Calculated properties

According to HSE06, O at the N position in alpha-Ge3N4 (site 6c at 0.0 0.68 0.04) has a transition level above valence band (+1/-1) of 3.26 eV and a transition level below conduction band (+1/-1) of 0.54 eV.
At the r2SCAN+rVV10 with HSE06 band edges level, Er on Zn's site in CsErZnSe3 in Cmcm (remark: further charges may be stable) shows a unpaired electrons outside 4f shells (charge +1) of 0.00 and a unpaired electrons outside 4f shells (charge 0) of 1.
At the r2SCAN+rVV10 with HSE06 band edges level, Sb at the Se position in P2 Se6 Sn2 in P2_1/c (site 4e at 0.29 0.7 0.96, in the growth that favours it most) (remark: further charges may be stable) shows a formation energy with Fermi level at valence band top (charge +3) of -0.10 eV, a formation energy with Fermi level at valence band top (charge +2) of 0.76 eV, a formation energy with Fermi level at valence band top (charge +1) of 1.31 eV and a formation energy with Fermi level at valence band top (charge -1) of 2.14 eV.
According to r2SCAN with HSE06 band edges, O vacancy in MgP2O6 in C2/c (site 8f at 0.03 0.38 0.4) (remark: further charges may be stable) has a transition level above valence band (+2/+1) of 1.33 eV, a transition level below conduction band (+2/+1) of 6.41 eV, a transition level above valence band (+1/0) of 2.03 eV and a transition level below conduction band (+1/0) of 5.71 eV.